DFT results

We ran r2SCAN+rVV10 on the etch step (*O)3Si(OH) + HCl(g) → (*O)3SiCl + H2O(g) (HCl replacing OH) on amorphous SiO2 slab with an areal density of 4.1 OH per nm² (initial Si site coordination: 4 O at 1.59/1.61/1.64/1.65 Å, A_cell = 1.45 nm²) (remark: not checked against measurements; one patch of a glass that a learned potential made; one site of one small amorphous model; the surface is metastable, as it has a lower form) and found that its adsorption energy E_ads prior to reaction, with negative values for exothermic adsorption is -0.52 eV, its energy change of reaction, separated reactants to products after desorption is 0.51 eV, its energy of the separated products relative to the separated reactants, at the most favourable site found is 0.44 eV, its ΔE_rxn (separated reactants → adsorbed products, before desorption) is 0.28 eV and its reaction energy of the product desorption step is 0.23 eV.

When an ordered monolayer of the amine C4H11N (R-NH2 → RNH2*, R = butyl) on pristine m-ZrO2(-111) (packing density 2.25 molecules/nm², 1 per supercell) is calculated with r2SCAN+rVV10 on rev-vdW-DF2 geometries (remark: not checked against measurements), the reaction energy per molecule relative to the uncoated surface and gas-phase molecules (negative = favorable) is -1.72 eV.

We ran transition-state theory on ωB97M(2)//PBE0-D3(BJ) on the gas-phase reaction SbH2(NEtMe) → SbH3 + MeN=CHMe (remark: not checked against measurements) and found that its log10 of the HPL rate constant k∞ in s⁻¹ at 200 °C is -16.4, its log10 of the HPL rate constant k∞ in s⁻¹ at 300 °C is -11.1 and its log10 of the HPL rate constant k∞ in s⁻¹ at 400 °C is -7.4.

We ran optB88-vdW//r2SCAN+rVV10 on the reaction HfCp(NMe2)3 → Hf(C5H5)(NMe2)2* + NMe2* (HfCp(NMe2)3 = (cyclopentadienyl)tris(dimethylamido)hafnium) at a full inhibitor layer of acetylacetone (enol) (bound by Hacac → C5H7O2* + ½ H2; 2.5 per nm²), less one molecule per cell, on pristine Ru(0001) (lateral cell area: 1.57 nm²) (remark: not checked against measurements; from a constrained structure, not a true saddle) and found that its ΔE_TS (vs. separated reactants) is 0.56 eV, its activation energy from the adsorbed state is 1.81 eV and its shift of the transition-state energy by the inhibitor, inhibited less uninhibited surface, each at its best site is 2.27 eV.